Relaxed structures from a DFT study of RuCpEt(CO)2 adsorbed on 4H-SiC(0001), with one OH on each top Si atom

They can include metastable forms and reference structures, such as a clean host or a free molecule. Learned potentials proposed many of the starting structures, and made any amorphous part.

A slab (C57H34O14RuSi48), relaxed in r2SCAN+rVV10 with the first 36 atoms held:
154
Lattice="10.6518 0 0 -5.3259 9.2248 0 0 0 32" pbc="T T F"
H 0 0 5
H 5.326 0 5
H 2.663 1.538 5
H 7.989 1.538 5
H 0 3.075 5
H 5.326 3.075 5
H -2.663 4.613 5
H 2.663 4.613 5
H 0 6.15 5
H 5.326 6.15 5
H -2.663 7.688 5
H 2.663 7.688 5
C 0 0 6.098
C 5.326 0 6.098
C 2.663 1.537 6.098
C 7.989 1.537 6.098
C 0 3.075 6.098
C 5.326 3.075 6.098
C -2.663 4.612 6.098
C 2.663 4.612 6.098
C 0 6.15 6.098
C 5.326 6.15 6.098
C -2.663 7.687 6.098
C 2.663 7.687 6.098
Si 3.551 0 6.729
Si 8.877 0 6.729
Si 0.888 1.537 6.729
Si 6.213 1.537 6.729
Si -1.775 3.075 6.729
Si 3.551 3.075 6.729
Si 0.888 4.612 6.729
Si 6.213 4.612 6.729
Si -1.775 6.15 6.729
Si 3.551 6.15 6.729
Si -4.438 7.687 6.729
Si 0.888 7.687 6.729
C 3.551 0.002 8.617
C 8.876 0.001 8.617
C 0.888 1.536 8.617
C 6.213 1.536 8.617
C -1.775 3.076 8.617
C 3.551 3.076 8.617
C 0.888 4.611 8.617
C 6.213 4.611 8.617
C -1.775 6.151 8.617
C 3.55 6.151 8.617
C -4.438 7.686 8.617
C 0.888 7.686 8.617
Si 2.663 1.54 9.246
Si 7.989 1.539 9.247
Si 0 3.073 9.246
Si 5.326 3.073 9.247
Si -2.663 4.613 9.246
Si 2.663 4.614 9.246
Si 0 6.149 9.246
Si 5.325 6.148 9.245
Si -2.662 7.689 9.245
Si 2.663 7.689 9.246
Si -5.326 9.223 9.245
Si 0 9.223 9.247
C 2.664 1.543 11.129
C 7.988 1.542 11.131
C 0.001 3.07 11.129
C 5.326 3.07 11.131
C -2.662 4.616 11.129
C 2.663 4.617 11.13
C 0 6.146 11.13
C 5.325 6.145 11.128
C -2.662 7.692 11.128
C 2.663 7.692 11.129
C 0 9.22 11.13
C 5.326 9.221 11.128
Si 1.775 0.007 11.762
Si 7.101 0.006 11.765
Si 4.439 1.53 11.766
Si 9.764 1.531 11.764
Si 1.775 3.082 11.765
Si 7.101 3.082 11.767
Si -0.886 4.606 11.763
Si 4.438 4.606 11.765
Si -3.551 6.156 11.759
Si 1.775 6.156 11.764
Si -0.888 7.681 11.766
Si 4.438 7.682 11.764
C -3.547 6.168 13.646
C 1.78 0.019 13.651
C 7.106 0.017 13.657
C 4.444 1.519 13.658
C 9.769 1.52 13.655
C 1.78 3.092 13.659
C 7.107 3.093 13.663
C -0.881 4.595 13.654
C 4.442 4.595 13.657
C 1.781 6.167 13.655
C -0.884 7.671 13.659
C 4.443 7.671 13.655
Si 2.675 1.556 14.264
Si 8.002 1.555 14.264
Si 0.01 3.055 14.266
Si 5.336 3.056 14.269
Si -2.651 4.638 14.259
Si 2.674 4.633 14.268
Si 0.012 6.131 14.263
Si 5.339 6.13 14.259
Si -2.656 7.708 14.26
Si 2.675 7.707 14.268
Si -5.314 9.205 14.264
Si 0.012 9.204 14.272
O 2.783 1.631 15.913
O 8.123 1.627 15.914
O 0.088 2.963 15.919
O 5.414 2.968 15.921
O -2.547 4.744 15.905
O 2.767 4.711 15.917
O 0.12 6.057 15.913
O 5.456 6.061 15.905
O -2.578 7.772 15.907
O 2.786 7.769 15.914
O -5.189 9.143 15.91
O 0.148 9.14 15.916
H 7.308 1.919 16.348
H 1.983 1.988 16.329
H -0.677 2.491 16.287
H 4.612 2.572 16.3
H 1.975 5.104 16.318
H 7.366 5.227 16.311
H -0.699 5.74 16.326
H 4.645 5.753 16.339
H 1.992 8.13 16.338
H -3.37 8.168 16.305
H 4.708 8.738 16.363
H -0.609 8.766 16.392
H 6.513 3.742 17.893
H -1.471 3.935 18.039
O 5.343 7.621 18.547
O -0.976 7.873 18.518
C 7.092 3.885 18.794
C -2.151 3.981 18.875
C 6.23 6.999 18.942
C -1.779 7.154 18.931
Ru -3.032 5.972 19.6
C 6.567 4.008 20.123
C -1.793 4.165 20.25
H 5.525 3.961 20.4
H -0.791 4.254 20.64
H -4.046 9.004 20.711
H -2.287 9.069 20.756
C 7.66 4.165 21.01
C -3.167 8.671 21.267
C -3.113 7.16 21.395
H 6.658 6.799 21.932
H -2.23 6.863 21.966
H 7.591 4.307 22.077
H -3.21 9.144 22.255

A slab (C57H34O14RuSi48), relaxed in r2SCAN+rVV10 with the first 36 atoms held:
154
Lattice="10.6518 0 0 -5.3259 9.2248 0 0 0 32" pbc="T T F"
H 0 0 5
H 5.326 0 5
H 2.663 1.538 5
H 7.989 1.538 5
H 0 3.075 5
H 5.326 3.075 5
H -2.663 4.613 5
H 2.663 4.613 5
H 0 6.15 5
H 5.326 6.15 5
H -2.663 7.688 5
H 2.663 7.688 5
C 0 0 6.098
C 5.326 0 6.098
C 2.663 1.537 6.098
C 7.989 1.537 6.098
C 0 3.075 6.098
C 5.326 3.075 6.098
C -2.663 4.612 6.098
C 2.663 4.612 6.098
C 0 6.15 6.098
C 5.326 6.15 6.098
C -2.663 7.687 6.098
C 2.663 7.687 6.098
Si 3.551 0 6.729
Si 8.877 0 6.729
Si 0.888 1.537 6.729
Si 6.213 1.537 6.729
Si -1.775 3.075 6.729
Si 3.551 3.075 6.729
Si 0.888 4.612 6.729
Si 6.213 4.612 6.729
Si -1.775 6.15 6.729
Si 3.551 6.15 6.729
Si -4.438 7.687 6.729
Si 0.888 7.687 6.729
C 3.551 0.001 8.617
C 8.877 0.001 8.617
C 0.888 1.536 8.617
C 6.214 1.536 8.617
C -1.775 3.076 8.617
C 3.551 3.076 8.617
C 0.888 4.611 8.617
C 6.214 4.611 8.617
C -1.775 6.151 8.617
C 3.551 6.151 8.617
C -4.438 7.686 8.617
C 0.888 7.686 8.617
Si 2.663 1.539 9.246
Si 7.989 1.539 9.246
Si 0 3.074 9.247
Si 5.327 3.074 9.246
Si -2.662 4.614 9.246
Si 2.664 4.614 9.246
Si 0 6.148 9.246
Si 5.326 6.148 9.246
Si -2.663 7.689 9.246
Si 2.663 7.689 9.246
Si -5.325 9.223 9.246
Si 0.001 9.223 9.246
C 2.663 1.542 11.129
C 7.989 1.542 11.129
C 0 3.071 11.131
C 5.327 3.071 11.129
C -2.662 4.617 11.13
C 2.664 4.617 11.129
C 0.001 6.144 11.13
C 5.326 6.145 11.129
C -2.662 7.692 11.129
C 2.664 7.692 11.129
C 0.001 9.22 11.129
C 5.327 9.22 11.129
Si 1.776 0.006 11.764
Si 7.102 0.006 11.765
Si 4.439 1.532 11.762
Si 9.764 1.53 11.763
Si 1.777 3.082 11.764
Si 7.102 3.081 11.764
Si -0.887 4.606 11.767
Si 4.439 4.606 11.765
Si -3.55 6.157 11.763
Si 1.776 6.156 11.764
Si -0.886 7.681 11.762
Si 4.439 7.681 11.764
C 1.781 0.016 13.657
C 7.107 0.016 13.657
C 4.444 1.522 13.651
C 9.77 1.519 13.653
C 1.782 3.092 13.657
C 7.107 3.09 13.656
C -0.882 4.596 13.664
C 4.444 4.595 13.659
C -3.545 6.167 13.653
C 1.782 6.166 13.654
C -0.88 7.671 13.652
C 4.444 7.67 13.655
Si 2.677 1.556 14.263
Si 8.002 1.555 14.263
Si 0.013 3.052 14.262
Si 5.338 3.054 14.266
Si -2.654 4.632 14.267
Si 2.675 4.633 14.267
Si 0.014 6.133 14.264
Si 5.339 6.132 14.262
Si -2.648 7.706 14.262
Si 2.675 7.706 14.269
Si -5.314 9.204 14.267
Si 0.011 9.207 14.263
O 2.789 1.631 15.912
O 8.112 1.628 15.913
O 0.103 2.948 15.911
O 5.432 2.974 15.916
O -2.586 4.715 15.917
O 2.753 4.721 15.919
O 0.155 6.07 15.911
O 5.459 6.06 15.911
O -2.505 7.764 15.905
O 2.807 7.761 15.913
O -5.217 9.137 15.914
O 0.108 9.152 15.907
H 7.291 1.933 16.331
H 1.975 1.954 16.328
H -0.661 2.485 16.292
H 4.638 2.584 16.314
H 7.267 5.118 16.296
H 1.988 5.194 16.286
H 4.657 5.723 16.338
H -0.69 8.794 16.326
H 4.646 8.752 16.327
H -0.65 5.815 16.388
H -3.3 8.041 16.384
H 2.02 8.068 16.39
H -1.831 3.683 17.917
H 0.819 3.977 18.033
O 1.138 7.881 18.491
O -3.247 7.425 18.708
C -1.25 3.821 18.817
C 0.152 3.992 18.88
C 0.362 7.149 18.933
C -2.297 6.869 19.052
Ru -0.821 5.92 19.642
C -1.763 3.901 20.154
C 0.52 4.18 20.253
H 7.855 3.797 20.444
H 1.521 4.317 20.631
H -1.903 8.908 20.796
H -0.147 9.033 20.789
C -0.667 4.106 21.029
C -0.997 8.604 21.324
C -0.887 7.096 21.446
H -1.736 6.703 22.011
H 0.026 6.828 21.985
H -0.729 4.23 22.099
H -1.027 9.074 22.314
